Simulation summary

β-trisilicon tetranitride (space group #176) (started as P63/m) was studied in PBE+D3(BJ) (remark: doubtful: it includes the strain energy of another functional's geometry), where its total-energy difference E − E_P31c equals -3.50 meV atom⁻¹.